DFT results

dissociation of adsorbed SiH2Br into SiH2* and Br* on Si-terminated t-MoSi2(112) (tetragonal); harmonic transition-state theory on optB88-vdW//rev-vdW-DF2 (remark: the same calculation in rev-vdW-DF2 missed its lab check on barriers); log10 of the forward rate constant in s⁻¹ (200 °C) 7.1; log10 of the forward rate constant in s⁻¹ (300 °C) 8.0; log10 of the forward rate constant in s⁻¹ (400 °C) 8.6; log10 of the backward rate constant in s⁻¹ (300 °C, per site at unit coverages) 4.3
Si(CH3)3(ads) → Si(CH3)2(ads) + CH3(ads) on Mo(110); harmonic transition-state theory on optB88-vdW//rev-vdW-DF2 (remark: the same calculation in rev-vdW-DF2 missed its lab check on barriers); log10 of the forward rate constant in s⁻¹ (200 °C) 7.3; log10 of the forward rate constant in s⁻¹ (300 °C) 8.3; log10 of the forward rate constant in s⁻¹ (400 °C) 8.9; log10 of the backward rate constant in s⁻¹ (300 °C, per site at unit coverages) 4.7
WOF4_ads + SiH3_ads → WOF3_ads + SiH3F_ads over W(110); harmonic transition-state theory on optB88-vdW//rev-vdW-DF2 (remark: the same calculation in rev-vdW-DF2 missed its lab check on barriers); log10 of the forward rate constant in s⁻¹ (200 °C, per site at unit coverages) 7.2; log10 of the forward rate constant in s⁻¹ (300 °C, per site at unit coverages) 8.3; log10 of the forward rate constant in s⁻¹ (400 °C, per site at unit coverages) 9.0; log10 of the backward rate constant in s⁻¹ (300 °C, per site at unit coverages) -0.7
reaction SiH2OCH(CH2N(CH3)2)(CH3)* → SiHOCH(CH2N(CH3)2)(CH3)* + H* on Ni/Si-terminated NiSi(010) (axes b < a < c); harmonic transition-state theory on optB88-vdW//rev-vdW-DF2 (remark: the same calculation in rev-vdW-DF2 missed its lab check on barriers; further bonds break past the saddle); log10 of the forward rate constant in s⁻¹ (200 °C) 10.7; log10 of the forward rate constant in s⁻¹ (300 °C) 11.2; log10 of the forward rate constant in s⁻¹ (400 °C) 11.6; log10 of the backward rate constant in s⁻¹ (300 °C, per site at unit coverages) 6.4
the reaction SiCl2I2* → SiCl2I* + I* on Si-terminated C49-TiSi2(021) (axes a < c < b); harmonic transition-state theory on optB88-vdW//rev-vdW-DF2 (remark: the same calculation in rev-vdW-DF2 missed its lab check on barriers); log10 of the forward rate constant in s⁻¹ (200 °C) 12.4; log10 of the forward rate constant in s⁻¹ (300 °C) 12.4; log10 of the forward rate constant in s⁻¹ (400 °C) 12.4; log10 of the reaction probability per collision from the gas (300 °C) 0.0
the reaction NHN* → NH* + N* on Cu(111); harmonic transition-state theory on optB88-vdW//rev-vdW-DF2 (remark: the same calculation in rev-vdW-DF2 missed its lab check on barriers); log10 of the forward rate constant in s⁻¹ (200 °C) -0.8; log10 of the forward rate constant in s⁻¹ (300 °C) 1.4; log10 of the forward rate constant in s⁻¹ (400 °C) 3.0; log10 of the backward rate constant in s⁻¹ (300 °C, per site at unit coverages) 2.3
CH3CH* → CH2CH* + H* on the Si-terminated Mo3Si(110) surface; harmonic transition-state theory on r2SCAN+rVV10//rev-vdW-DF2 (remark: the same calculation in rev-vdW-DF2 missed its lab check on barriers); log10 of the forward rate constant in s⁻¹ (200 °C) 7.7; log10 of the forward rate constant in s⁻¹ (300 °C) 8.5; log10 of the forward rate constant in s⁻¹ (400 °C) 9.1; log10 of the backward rate constant in s⁻¹ (300 °C, per site at unit coverages) 10.3
reaction CO* → C* + O* on Al/Ni-terminated NiAl(110) precovered with 4.3 CO per nm², surface cell area 0.94 nm²; harmonic transition-state theory on optB88-vdW//rev-vdW-DF2 (remark: the same calculation in rev-vdW-DF2 missed its lab check on clean surfaces' barriers); log10 of the forward rate constant in s⁻¹ (200 °C) -5.1; log10 of the forward rate constant in s⁻¹ (300 °C) -2.2; log10 of the forward rate constant in s⁻¹ (400 °C) -0.1; log10 of the backward rate constant in s⁻¹ (300 °C, per site at unit coverages) -5.3; log10 of the reaction probability per collision from the gas (300 °C, if the layer doesn't block it) -7.7